First-principles data

| formula | space group | case | method | remark | result | experiment |
|---|---|---|---|---|---|---|
| TiP₃N₆ | P2₁ | - | r²SCAN+rVV10 | - | enthalpy of formation -0.68 eV/atom | - |
| rutile CrO₂ | - | - | r²SCAN+U | - | site magnetic moment (max.) 1.91 μB; μ_0M_s 0.82 T; unsigned degree of spin polarisation at E_F 100 %; energy by which FM order is favored over the best competing order 167 meV per magnetic atom | saturation magnetisation = 0.647 T (298 K) |
| MoSbO₄ | P4̄2₁m | - | a test of r²SCAN+U's magnetic order (no splitting calculated) | not an altermagnet | mean AM spin splitting at the HSE06 level 0.000 eV | - |
| Mn₃Al (303̄1) | P6₃/mmc | - | r²SCAN | - | work function φ 4.31 eV | - |
| HoFe₂SiC | Cmcm | - | r²SCAN | 4f moments left out | magnetic moment per atom 0.00 μB/atom | - |
| CNCl | Pmmn | - | r²SCAN | - | rigidity modulus 4 GPa; modulus of elasticity in tension 10 GPa | - |
| CaC₂ | P2 | - | r²SCAN | - | volumetric mass density 2.19 g cm⁻³; energy relative to competing phases 157 meV atom⁻¹; atomization energy per atom 5.85 eV/atom | CaC2 (tetragonal, I4/mmm): density = 2.22 g/cm³ (298 K) |
| K₂Sr₆CrTi₄Os₃O₂₄ | R3̄m | - | r²SCAN+U | - | site magnetic moment (max.) 2.24 μB; μ_0M_s 0.15 T; energy by which FM order is favored over the best competing order -181 meV per magnetic atom | - |
| In3Te4Br | Cm | - | HSE | - | calculated bandgap energy 1.21 eV | - |
| WRe2Os2C | P-6m2 | - | r²SCAN | - | volumetric mass density 20.03 g cm⁻³; energy relative to competing phases 131 meV atom⁻¹; atomization energy per atom 7.82 eV/atom; DOS at E_F 0.53 per eV per atom | - |
| Bi₂I | Cmcm | - | r²SCAN+rVV10 | - | V/N 38.7 Å³/atom | - |
| Li2Sc3AsS4 | R-3m | (0001) surface | r²SCAN | - | γ_surf 0.44 J/m2 | - |
| KP3I4 | P-1 | - | r²SCAN+rVV10, without spin-orbit coupling, over all directions | - | electron band mass 0.66 mₑ | - |
| MoCrRh₆ | P6̄m2 | double counting: fixed, bands: r2scan, kelvin: 600 | r²SCAN+DMFT at 600 K with a fixed double counting, paramagnetic | - | E_g (DMFT, paramagnetic) 0.0 eV; correlation-induced mass enhancement calculated with DMFT 1.48; DMFT Sommerfeld coefficient C_el/T per formula unit 26.1 mJ/(mol K²); DMFT local moment m_loc on long timescales 1.17 μB; DMFT local moment μ_loc (instantaneous) 2.45 μB | - |
| MnAlSn | Cmcm | - | r²SCAN | - | magnetic moment per atom 0.00 μB/atom | - |
| NbCu4 | I-4 | - | r²SCAN | - | V/N 12.9 Å³/atom | - |
| Zn₁₁Ga₂O₁₄ | R3m | spin-paired calculation | r²SCAN+U | - | V/N 11.5 Å³/atom | - |
| CuCdAlTe₃ | Cm | - | HSE06+D3 | - | Heyd–Scuseria–Ernzerhof (HSE06) bulk modulus B 55 GPa; modulus of rigidity from HSE06 21 GPa; elastic modulus E at the HSE06 level 56 GPa; average sound velocity 2.15 km/s; minimum single-crystal shear modulus G_min 12.3 GPa | - |
| PbSnTe2 | R-3m | (10-11) surface | r²SCAN+rVV10 | - | γ_surf 0.40 J/m2 | - |
| SrBiFe₃O₇ | P2₁ | - | r²SCAN+U | - | magnetic moment per atom 0.00 μB/atom | - |
| Fe₂GaVO₆ | R3 | - | r²SCAN+U | - | V/N 10.0 Å³/atom | - |
| Pd₂Bi | C2/m | - | r²SCAN+rVV10 | - | magnetic moment per atom 0.00 μB/atom | - |
| Sn(OH)Br | P2₁/c | - | r²SCAN+rVV10 | - | V/N 19.5 Å³/atom | - |
| Fe₄CoAl₅ (211) | P4/m | - | r²SCAN | - | γ_surf 2.00 J/m2 | - |